compound, system, theory, remark, "energy of the transition state relative to the neutral dangling bond alone, H2 in the gas and a hole at the valence edge of Si [eV]", "energy of the final state relative to the neutral dangling bond alone, H2 in the gas and a hole at the valence edge of Si [eV]"
a Si dangling bond (backed by three O) near the interface of SiO2 on Si(001) (model 4), "3.8 Å into the amorphous SiO2 from interface 1, total charge +1, reaction: Si-H + H on an anion → bare Si + H2", r²SCAN, one path at one site in one model; the bonds that change differ from those named; the same calculation in HSE06 missed its lab check, -0.13, -0.91